Calculated properties

Crystal	System	Theory	Remark	Result
fluorine-on-oxygen substitutional defect in InGaZnO$_{4}$ (amorphous, 3 K/ps cooling)	at an O site originally bonded to Ga at 1.88 Å, Zn at 2.02 Å, Zn at 2.10 Å, In at 2.29 Å	HISS	a learned potential made the glass; not checked against measurements; one site in one model	ΔE for filling V_O with ½F$_{2}$ (q = 0 → +1, E$_{F}$ = E$_{CBM}$, negative if favorable) -4.85 eV; ΔE for filling V_O with ½F$_{2}$ (q = +2 → +1, E$_{F}$ = E$_{CBM}$, negative if favorable) -5.06 eV
one Cl atom replacing one O atom in amorphous Ga-Zn oxide (Ga:Zn atomic ratio 5:1)	at an O site originally bonded to Ga at 1.87 Å, Ga at 1.93 Å, Ga at 1.95 Å	r2SCAN meta-GGA	a learned potential made the glass; not checked against measurements; one site in one model; includes a lasting rearrangement of the glass	ΔE for filling V_O with ½Cl$_{2}$ (q = 0 → +1, E$_{F}$ = E$_{CBM}$, negative if favorable) -1.44 eV; ΔE for filling V_O with ½Cl$_{2}$ (q = +2 → +1, E$_{F}$ = E$_{CBM}$, negative if favorable) -1.67 eV
F_O in amorphous In-Ga-Zn-O (In:Ga:Zn = 3:2:1)	at an O site originally bonded to Ga at 2.00 Å, In at 2.15 Å, In at 2.17 Å, In at 2.23 Å	HSE06 hybrid DFT	a learned potential made the glass; not checked against measurements; one site in one model	ΔE for filling V_O with ½F$_{2}$ (q = 0 → +1, E$_{F}$ = E$_{CBM}$, negative if favorable) -4.80 eV; ΔE for filling V_O with ½F$_{2}$ (q = +2 → +1, E$_{F}$ = E$_{CBM}$, negative if favorable) -4.14 eV
one F atom replacing one O atom in amorphous In-Zn oxide (In:Zn atomic ratio 2:1)	at an O site originally bonded to In at 2.11 Å, In at 2.14 Å, In at 2.16 Å, Zn at 2.39 Å	HISS	a learned potential made the glass; not checked against measurements; one site in one model	ΔE for filling V_O with ½F$_{2}$ (q = 0 → +1, E$_{F}$ = E$_{CBM}$, negative if favorable) -5.78 eV; ΔE for filling V_O with ½F$_{2}$ (q = +2 → +1, E$_{F}$ = E$_{CBM}$, negative if favorable) -4.20 eV
F_O in amorphous In-Ga-Zn-O (In:Ga:Zn = 3:1:1)	at an O site originally bonded to In at 2.10 Å, In at 2.18 Å, In at 2.23 Å, In at 2.40 Å	HSE06 hybrid DFT	a learned potential made the glass; not checked against measurements; one site in one model	ΔE for filling V_O with ½F$_{2}$ (q = 0 → +1, E$_{F}$ = E$_{CBM}$, negative if favorable) -4.61 eV; ΔE for filling V_O with ½F$_{2}$ (q = +2 → +1, E$_{F}$ = E$_{CBM}$, negative if favorable) -4.14 eV
one Cl atom replacing one O atom in amorphous In-Zn oxide (In:Zn atomic ratio 1:3)	at an O site originally bonded to Zn at 1.92 Å, Zn at 1.96 Å, Zn at 1.99 Å, Zn at 2.02 Å	HISS	a learned potential made the glass; not checked against measurements; one site in one model; includes a lasting rearrangement of the glass	ΔE for filling V_O with ½Cl$_{2}$ (q = 0 → +1, E$_{F}$ = E$_{CBM}$, negative if favorable) -3.08 eV; ΔE for filling V_O with ½Cl$_{2}$ (q = +2 → +1, E$_{F}$ = E$_{CBM}$, negative if favorable) -3.04 eV
F_O in amorphous In-Ga-Zn-O (In:Ga:Zn = 1:4:1)	mean over sites	HSE06 hybrid DFT	a learned potential made the glass; not checked against measurements	ΔE for filling V_O with ½F$_{2}$ (q = 0 → +1, E$_{F}$ = E$_{CBM}$, negative if favorable) -4.19 eV; ΔE for filling V_O with ½F$_{2}$ (q = +2 → +1, E$_{F}$ = E$_{CBM}$, negative if favorable) -4.82 eV
F_O in amorphous In-Ga-Zn-O (In:Ga:Zn = 2:1:1)	at an O site originally bonded to Ga at 1.84 Å, Zn at 1.86 Å, In at 2.14 Å	DD-PBE0	a learned potential made the glass; not checked against measurements; one site in one model; includes a lasting rearrangement of the glass	ΔE for filling V_O with ½F$_{2}$ (q = 0 → +1, E$_{F}$ = E$_{CBM}$, negative if favorable) -4.40 eV; ΔE for filling V_O with ½F$_{2}$ (q = +2 → +1, E$_{F}$ = E$_{CBM}$, negative if favorable) -4.65 eV
N_O in amorphous In-Ga-Zn-O (In:Ga:Zn = 1:3:2)	at an O site originally bonded to Ga at 1.82 Å, Ga at 1.83 Å, Zn at 1.99 Å	HSE06 hybrid DFT	a learned potential made the glass; not checked against measurements, and a related check on crystals missed; one site in one model	ΔE for filling V_O with ½N$_{2}$ (q = 0 → -1, E$_{F}$ = E$_{CBM}$, negative if favorable) -0.13 eV; ΔE for filling V_O with ½N$_{2}$ (q = +2 → -1, E$_{F}$ = E$_{CBM}$, negative if favorable) -1.99 eV
N_O in amorphous In-Ga-Zn-O (In:Ga:Zn = 3:1:2)	at an O site originally bonded to In at 2.03 Å, In at 2.05 Å, In at 2.08 Å	DD-PBE0	a learned potential made the glass; not checked against measurements, and a related check on crystals missed; one site in one model	ΔE for filling V_O with ½N$_{2}$ (q = 0 → -1, E$_{F}$ = E$_{CBM}$, negative if favorable) 0.79 eV; ΔE for filling V_O with ½N$_{2}$ (q = +2 → -1, E$_{F}$ = E$_{CBM}$, negative if favorable) -0.91 eV
F_O in amorphous In-Ga-Zn-O (In:Ga:Zn = 4:2:3)	at an O site originally bonded to In at 2.07 Å, In at 2.10 Å, In at 2.17 Å	DD-PBE0	a learned potential made the glass; not checked against measurements; one site in one model	ΔE for filling V_O with ½F$_{2}$ (q = 0 → +1, E$_{F}$ = E$_{CBM}$, negative if favorable) -3.94 eV; ΔE for filling V_O with ½F$_{2}$ (q = +2 → +1, E$_{F}$ = E$_{CBM}$, negative if favorable) -4.48 eV
N_O in amorphous In-Ga-Zn-O (In:Ga:Zn = 1:1:2)	at an O site originally bonded to Zn at 1.97 Å, Zn at 2.07 Å, In at 2.13 Å, In at 2.29 Å	r2SCAN meta-GGA	a learned potential made the glass; not checked against measurements, and a related check on crystals missed; one site in one model	ΔE for filling V_O with ½N$_{2}$ (q = 0 → -1, E$_{F}$ = E$_{CBM}$, negative if favorable) 0.44 eV; ΔE for filling V_O with ½N$_{2}$ (q = +2 → -1, E$_{F}$ = E$_{CBM}$, negative if favorable) 0.05 eV
one N atom replacing one O atom in amorphous Ga-Zn oxide (Ga:Zn atomic ratio 1:5)	at an O site originally bonded to Ga at 1.82 Å, Zn at 1.94 Å, Zn at 2.07 Å, Zn at 2.11 Å	DD-PBE0	a learned potential made the glass; not checked against measurements, and a related check on crystals missed; one site in one model; includes a lasting rearrangement of the glass	ΔE for filling V_O with ½N$_{2}$ (q = 0 → -1, E$_{F}$ = E$_{CBM}$, negative if favorable) -0.09 eV; ΔE for filling V_O with ½N$_{2}$ (q = +2 → -1, E$_{F}$ = E$_{CBM}$, negative if favorable) -1.83 eV
N on O's site in amorphous Ga-Zn oxide (Ga:Zn = 1:1)	at an O site originally bonded to Ga at 1.83 Å, Ga at 1.88 Å, Zn at 1.99 Å	r2SCAN meta-GGA	a learned potential made the glass; not checked against measurements, and a related check on crystals missed; one site in one model	ΔE for filling V_O with ½N$_{2}$ (q = 0 → -1, E$_{F}$ = E$_{CBM}$, negative if favorable) -0.92 eV; ΔE for filling V_O with ½N$_{2}$ (q = +2 → -1, E$_{F}$ = E$_{CBM}$, negative if favorable) -1.77 eV
one F atom replacing one O atom in amorphous In-Ga oxide (In:Ga atomic ratio 3:1)	at an O site originally bonded to Ga at 1.84 Å, Ga at 1.88 Å, In at 2.18 Å	DD-PBE0	a learned potential made the glass; not checked against measurements; one site in one model	ΔE for filling V_O with ½F$_{2}$ (q = 0 → +1, E$_{F}$ = E$_{CBM}$, negative if favorable) -4.17 eV; ΔE for filling V_O with ½F$_{2}$ (q = +2 → +1, E$_{F}$ = E$_{CBM}$, negative if favorable) -4.58 eV
N on O's site in amorphous In-Ga-Zn oxide (In:Ga:Zn = 1:2:1)	mean over sites	HSE06 hybrid DFT	a learned potential made the glass; not checked against measurements, and a related check on crystals missed; the sites that gave a value needn't be typical	ΔE for filling V_O with ½N$_{2}$ (q = 0 → -1, E$_{F}$ = E$_{CBM}$, negative if favorable) 0.12 eV; ΔE for filling V_O with ½N$_{2}$ (q = +2 → -1, E$_{F}$ = E$_{CBM}$, negative if favorable) -0.22 eV